DFT results

AlN(0001) with its top Al layer fully capped by NH₂ and NH₃ in a 3:1 ratio, surface Al atom (bonded to 3 N, and to F of the adsorbate; 1.9 Å below the adsorbate-free surface's top heavy atom) beside reacted XeF2 (split into Xe (with no bond to the surface), F (with no bond to the surface) and F (on Al)), areal coverage of 1.00 per square nanometer by r2SCAN on r2SCAN+rVV10 geometries (remark: the slab has an unscreened polarization field; other products may be lower) -> Bader effective charge of aluminum in the ground state 2.43 e, net Bader charge of the core-ionized aluminum atom, core-hole charge included 2.78 e
amorphous Al₂O₃ with 7.2 F atoms/nm², surface Al atom (bonded to F and 3 O, and to O of the adsorbate; 1.5 Å below the adsorbate-free surface's top heavy atom) beside intact adsorbed acetylacetone (enol), areal coverage of 0.90 per square nanometer by r2SCAN on r2SCAN+rVV10 geometries (remark: one small patch, and a learned potential made the glass; the surface is metastable, as it has a lower form) -> Bader effective charge of aluminum in the ground state 2.53 e, net Bader charge of the core-ionized aluminum atom, core-hole charge included 2.99 e
RuAl(110) (clean surface), surface Al atom (bonded to 6 Ru and 3 Al, and to O of the adsorbate; 0.1 Å above the adsorbate-free surface's top heavy atom) beside reacted MoOCl4 (split into Cl3MoO (on Al and Ru) and Cl (on Al and Ru)), areal coverage of 1.00 per square nanometer by r2SCAN on r2SCAN+rVV10 geometries (remark: other products may be lower) -> Bader effective charge of aluminum in the ground state 2.02 e, net Bader charge of the core-ionized aluminum atom, core-hole charge included 0.80 e
hydroxylated monoclinic HfO2(-111), with 2.3 terminal OH and 2.3 bridging OH per nm², Al atom (bonded to 3 C, and to O of the surface) of intact adsorbed AlEt3, coverage 0.76 per nm² by r2SCAN on r2SCAN+rVV10 geometries (remark: a bond of the surface opens) -> Bader effective charge of aluminum in the ground state 2.32 e, net Bader charge of the core-ionized aluminum atom, core-hole charge included 2.40 e, screening electrons gained by the adsorbate with the core hole (Bader count, which overstates charge transfer) 0.22
NiAl(110) (clean surface), surface Al atom (bonded to 6 Ni and 4 Al, and to O of the adsorbate; level with the adsorbate-free surface's top heavy atom; one of 2 alike) beside reacted H2O2 (split into 2 × OH (on Al and Ni)), areal coverage of 1.08 per square nanometer by r2SCAN on r2SCAN+rVV10 geometries (remark: other products may be lower) -> Bader effective charge of aluminum in the ground state 1.74 e, net Bader charge of the core-ionized aluminum atom, core-hole charge included 0.37 e